compound & space group & system & functional & result \\
\hline
La$_5$Pd$_2$Au & No. 140 & - & vdW-DF-cx & density of states within about 0.4 eV of the Fermi energy 1.172 states/eV per atom \\
AuSn3Sb2 & I4/mmm & neutral Au vacancy, 30-atom cell & BEEF-vdW & density of states within about 0.4 eV of the Fermi energy 0.502 states/eV per atom \\
Ca5Sb3 & P63/mcm & Pb substituting for Sb, 1 in 12 & HSE06 & density of states within about 0.4 eV of the Fermi energy 0.199 states/eV per atom \\
La$_2$Pt$_4$Al$_3$Sn & No. 115 & - & r2SCAN & density of states within about 0.4 eV of the Fermi energy 0.543 states/eV per atom \\
HfZrTi$_3$N$_5$ & No. 107 & neutral V$_{Ti}$ defect (site 1 of 3), 50-atom cell & r2SCAN & density of states within about 0.4 eV of the Fermi energy 0.369 states/eV per atom \\
Ta$_2$W$_3$Mo$_2$ & No. 12 & - & optB88-vdW & density of states within about 0.4 eV of the Fermi energy 0.556 states/eV per atom \\
LaNi$_3$Cu$_2$ & No. 191 & Mn$_{Cu}$ defect, 1 in 12 & r2SCAN & density of states within about 0.4 eV of the Fermi energy 0.635 states/eV per atom; electron spin polarization in an energy window around E$_F$ -13.79 %; total magnetic moment per cell 5.321 μ_B; maximum spin magnetic moment on a single atom 3.714 μ_B \\
PtPd$_3$Au$_2$ & No. 123 & neutral Pd$_{Au}$ defect, 24-atom cell & r2SCAN & density of states within about 0.4 eV of the Fermi energy 1.123 states/eV per atom \\
SrPd$_3$Si & No. 129 & - & HISS & density of states within about 0.4 eV of the Fermi energy 0.273 states/eV per atom \\
TlSe-type InGaSe2 & I4/mcm & - & r2SCAN & density of states within about 0.4 eV of the Fermi energy 0.121 states/eV per atom \\
Lu$_2$Ni$_2$In & No. 127 & Ga$_{In}$ defect, 1 in 6 & r2SCAN & density of states within about 0.4 eV of the Fermi energy 0.645 states/eV per atom \\
Y$_2$Ni$_{12}$P$_7$ & No. 174 & S$_{P}$ defect (3-fold site), 1 in 14 & HSE06 & density of states within about 0.4 eV of the Fermi energy 0.356 states/eV per atom \\
ScPt$_2$Zn & No. 139 & neutral Pt$_{Sc}$ defect, 32-atom cell & HSE06 & density of states within about 0.4 eV of the Fermi energy 0.217 states/eV per atom \\
Nb$_{14}$B$_{13}$S & No. 5 & - & r²SCAN+SOC & density of states within about 0.4 eV of the Fermi energy 0.305 states/eV per atom \\
ordered Sr$_{0.25}$Ca$_{0.75}$Mg & No. 123 & Zr$_{Ca}$ defect (site 1 of 3), 16.7% Zr & optB88-vdW & density of states within about 0.4 eV of the Fermi energy 0.850 states/eV per atom \\
Sr$_3$Ta$_2$O$_7$ & No. 139 & - & HSE06 & density of states within about 0.4 eV of the Fermi energy 0.188 states/eV per atom \\